DFT results

crystal & symmetry & case & method & remark & result \\
\hline
2H-molybdenum disulfide & P6_3/mmc & Ta_Mo-H_i associate, 2H polytype, at the measured lattice, charge 0, C2v symmetry, local vibrational mode: the 2nd highest of 4 & HSE06 & - & harm. freq. 1545 cm-1 \\
wurtzite AlN & P63mc & Sc on Al's site next to interstitial N, charge -3, Cs symmetry, local vibrational mode: the highest of 3, mostly of atoms other than the defect's N & RPBE at r²SCAN's lattice & - & harmonic vibrational frequency (72-site supercell, single k-point) 1052 cm-1 \\
bare Mo(110) & - & band of the rock of CH3 bonded to C (mixed with the symmetric N-C stretch of CH bonded to two C and N; the 5th highest in wavenumber of 8 such; one mode per cell) at the reacting site after the step SiH3(NiPr2) → SiH3* + NiPr2*, 1.1 nm² cell & PBEsol & such values missed their lab check in r2SCAN+rVV10; the product may have lower forms & harm. freq. 634 cm-1 \\
α-cristobalite SiO2(101) with 4.9 single silanols per nm² & - & band of the Si-O stretch of OH bonded to Si (mixed with the bend of OH bonded to Si; motion of the slab's own bonds; 10 modes per cell) at the reacting site before the step O-H* + RuCpEt(CO)2 → O-Ru(C5H5)(CO)2* + C2H6, 1.6 nm² cell & rev-vdW-DF2 & such values missed their lab check in r2SCAN+rVV10 & intensity-weighted average harmonic wavenumber 902 cm-1 \\
hafnium oxide & Pca2_1 & H_i-H_i associate, charge -2, C1 symmetry, local vibrational mode: the 2nd highest of 6 & HSE06 at r²SCAN's lattice & - & harmonic vibrational frequency (96-site supercell, single k-point) 1612 cm-1 \\
amorphous InGaZnO4 with 6.9 OH per nm² & - & band of the bend of OH bonded to Hf and In (the lower in wavenumber of 2 such; one mode per cell) at the reacting site before the step O-HfCl3* + H2O → O-HfCl2(OH)* + HCl (earlier: HfCl4 binds at O-H and loses Cl as HCl), 1.2 nm² cell & r²SCAN+rVV10 & such values missed their lab check in r2SCAN+rVV10; one small patch, and a learned potential made the glass; other bonds also changed, which the equation doesn't show & harm. freq. 1002 cm-1; harmonic frequency with H replaced by D 754 cm-1 \\
hydroxylated m-ZrO2(001) with 7.5 bridging OH/nm² & - & band of the O-H stretch of hydrogen-bonded OH bonded to two Zr (one mode per cell) at the reacting site after the step O-H* + HfCl4 → O-HfCl3* + HCl, 1.1 nm² cell & PBEsol & such values missed their lab check in r2SCAN+rVV10; the product may have lower forms & harm. freq. 2826 cm-1 \\
4H-SiC(0001) surface with each topmost Si atom terminated by one OH group & - & band of the O-H stretch of hydrogen-bonded OH bonded to Si (the 2nd highest in wavenumber of 3 such; one mode per cell) at the reacting site after the step O-H* + HfCl4 → O-HfCl3* + HCl, 1.0 nm² cell & PBEsol & an idealized termination; the product may have lower forms & harm. freq. 3301 cm-1 \\
GaN(0001) surface with 75% of the surface Ga sites terminated by OH and 25% by H2O & - & band of the Ga-O stretch of OH2 bonded to Ga (mixed with the torsion of OH bonded to Ga; 4 modes per cell), 1.0 nm² cell & PBEsol & the slab has an unscreened polarization field; another conformer than in r2SCAN+rVV10 & intensity-weighted average harmonic wavenumber 493 cm-1 \\
cubic yttrium oxide & Ia-3 & Al_Y-N_O associate, charge +4, C1 symmetry, local vibrational mode: the highest of 6 & HSE06 at r²SCAN's lattice & its lab check passed, but had no case like this & harm. freq. 1267 cm-1 \\
zinc-blende AlAs & F-43m & O on As's site next to Si on Al's site, charge 0, C3v symmetry, local vibrational mode: the 5th highest of 8, shared by the defect's O and Si, in a phonon gap & r2SCAN & its lab check passed, but had no case like this & harm. freq. 298 cm-1; harmonic LVM frequency with the defect's ¹⁶O replaced by ¹⁸O 292 cm-1; harmonic LVM frequency ω with ³⁰Si instead of ²⁸Si as the defect Si atom 295 cm-1 \\
ZB gallium arsenide & - & Mg_Ga-N_As associate, charge -1, C3v symmetry, local vibrational mode: the 2nd highest of 3, mainly a stretch of Mg-N & r2SCAN & - & harm. freq. 480 cm-1; harmonic vibrational frequency (64-site supercell, single k-point) 488 cm-1; harmonic LVM frequency (defect nitrogen as ¹⁵N instead of ¹⁴N) 467 cm-1; ω_harm (²⁶Mg substituted for ²⁴Mg at the defect Mg) 478 cm-1 \\
hydrogen-terminated silicon (100)-(2×1) with one hydrogen atom at each end of every dimer & - & band of the bend of CH bonded to two C (the lower in wavenumber of 2 such; 2 modes per cell) at the reacting site after the step Si-H* + Ir(acac)3 → Si-Ir(acac)2* + Hacac, 1.2 nm² cell & rev-vdW-DF2 & the product may have lower forms & intensity-weighted average harmonic wavenumber 768 cm-1 \\
Ge(100)-(2×1), with one H on each dimer atom & - & band of the rock of CH3 bonded to C (mixed with the rock of CH3 bonded to N; C-C stretch of CH3 bonded to C; the highest in wavenumber of 3 such; 2 modes per cell) at the reacting site after the step Ge-H* + Hf(NEtMe)4 → Ge-Hf(NEtMe)3* + HNEtMe, 1.3 nm² cell & rev-vdW-DF2 & the product may have lower forms & intensity-weighted average harmonic wavenumber 1055 cm-1 \\
hydroxylated α-Al2O3(1-102), with 4.1 terminal OH and 4.1 bridging OH per nm² & - & band of the antisymmetric deformation of CH3 bonded to Si (6 modes per cell) at the reacting site after the step O-H* + SiMe3(NMe2) → O-SiMe3* + HNMe2, 1.2 nm² cell & rev-vdW-DF2 & such values missed their lab check in r2SCAN+rVV10; the product may have lower forms & intensity-weighted average harmonic wavenumber 1413 cm-1 \\
HfZrO4 & Pc & C on O's site next to Ga on Hf's site, polar orthorhombic phase, Hf and Zr in alternate (001) planes, charge +1, at a 4-fold site of O, C1 symmetry, local vibrational mode: the 2nd highest of 2, an asymmetric O-C-Zr stretch & PBEsol at r²SCAN's lattice & its lab check passed, but had no case like this; may lie within the host's longitudinal optical band & harm. freq. 807 cm-1 \\
β-Si3N4(0001) with 6.0 NH2 and 6.0 NH per nm² & - & band of the free N-H stretch of hydrogen-bonded NH2 bonded to Hf and Si (the higher in wavenumber of 2 such; one mode per cell) at the reacting site before the step N-H* + N-Hf(NH2)3* → (N)2Hf(NH2)2* + NH3 (earlier: HfCl4 binds at N-H and loses Cl as HCl, then NH3 replaces the grafted group's Cl with NH2, releasing HCl (three times)), 1.5 nm² cell & rev-vdW-DF2 & such values missed their lab check in r2SCAN+rVV10 & harm. freq. 3442 cm-1 \\
Ir(111), with a quarter layer of O in fcc hollows (2×2) & - & band of the bend of CH bonded to two C, Ir and Pt (mixed with the bend of CH bonded to two C and Pt; C-C stretch of CH bonded to two C and Pt; the 2nd highest in wavenumber of 4 such; one mode per cell) at the reacting site after the step Pt(MeCp)Me3 → C9H15Pt* + H* (Pt(MeCp)Me3 dissociates at a C-H bond of the ring's methyl), 1.0 nm² cell & r²SCAN+rVV10 & such values missed their lab check in r2SCAN+rVV10; the product may have lower forms & harm. freq. 1013 cm-1 \\
bare Ru(0001) & - & band of the rock of CH3 bonded to Al (the lower in wavenumber of 2 such; one mode per cell) at the reacting site after the step AlMe3 → AlMe2* + Me*, 1.0 nm² cell & rev-vdW-DF2 & such values missed their lab check in r2SCAN+rVV10; the product may have lower forms & harm. freq. 622 cm-1 \\
zinc-blende indium phosphide & F-43m & v_P-H_i associate, charge 0, C2v symmetry, local vibrational mode: the 3rd highest of 3, a bend or wag of H across its bonds to In and In & PBEsol at r²SCAN's lattice & the cell may be too small; may depend on the cell's size and k-points & harm. freq. 552 cm-1 \\